DFT results

compound	symmetry	method	remark	result
CsBC	P63/mmc	LDA	doubtful	real part of the complex refractive index at 589 nm 2.981; real part of the complex refractive index at 193 nm 2.495
SnZnSe$_2$	Pmmn, orthorhombic	r2SCAN+rVV10	-	real part of the complex refractive index at 589 nm 4.030; real part of the complex refractive index at 193 nm 1.813; optical constant k at λ = 193 nm 1.834